Simulation summary

Ni3Ag3GaBi (space group Pmm2); PET-OMat-S (machine-learned potential); arithmetic mean of the Voigt and Reuss shear moduli: 22.93 GPa; E_VRH: 62.94 GPa
VBrCl (space group Cm), pressure: 1 GPa; PBE+D3(BJ); atomic volume: 21 Å³ per atom
CeTi₂Ga₂Sb (space group P4mm); PBE; atomic volume: 22 Å³ per atom
LiPbCr₂F₉ (space group C2/c); PBE+U; max. atomic spin moment ms: 2.910 Bohr magnetons